Task: estimate the DFT (PBEsol) result for TaWN2 [#187].
Answer: average volume per atom 10.4 A^3/atom

Task: estimate the PET-OMat-S (machine-learned potential) result for ZnCdSeTe [P-4m2] (2 + 2 superlattice).
Answer: average volume per atom 29.7 A^3/atom